Computed values

PBEsol predicts that Cs2 I4 In1 Tl1 (No. 10) has a shear modulus (Hill average) of 5.41 GPa, a Young's modulus (Hill average) of 14.36 GPa, a Poisson's ratio (Hill average) of 0.326, a longitudinal speed of sound in a polycrystal of 2.095 km/s and a transverse speed of sound in a polycrystal of 1.065 km/s. PET-OMAD-S (machine-learned potential) predicts that C2 Ti1 Zr1 (No. 59) has a shear modulus (Hill average) of 157.2 GPa, a Young's modulus (Hill average) of 384.0 GPa, a Poisson's ratio (Hill average) of 0.221, a longitudinal speed of sound in a polycrystal of 8.576 km/s, a transverse speed of sound in a polycrystal of 5.132 km/s and an elastic Debye temperature of 752.5 K.